Ni [Fm-3m], non-close-packed step running along [11-2] on the (111) surface, unreconstructed, one layer high, from the vicinal (132) surface with terraces 4.9 Å wide, for the Ni atom with 6 neighbours within 2.94 Å
functional: PBEsol
outward displacement from the bulk position normal to the vicinal surface: -0.14 angstrom
mean bond-length relaxation (d − d_bulk)/d_bulk: -2.8 %
εd − EF (occupied states only): -1.63 eV
magnetic moment on the atom: 0.78 μB